DFT results

Crystal	Space group	System	Method	Remark	Density of states within about 0.2 eV of the Fermi level [states/eV per atom]	Mean Fermi velocity [10⁵ m/s]	Orbital moment of the most magnetic element [μB]
CrGeMnV	F-43m, no. 216	uniaxial strain ∥ [110]: -1.2%	WC	doubtful	0.847	2.007	0.013